Calculated properties

crystal  space group  system  theory  remark  isotropic ⁷³Ge hyperfine coupling a [MHz]  axial ⁷³Ge hyperfine coupling b (A∥ = a + 2b) [MHz]
diamond-cubic Ge  Fd-3m  interstitial Mn, at the measured lattice, charge +2, spin 5/2, about Td symmetry, nucleus: Ge with 4 Ge at 2.44 to 2.45 Å, 4.71 Å from the atom with the most spin, mean of 12 alike  PBEsol on HSE06 geometries  the isotropic part lacks core polarization  -0.92  -0.08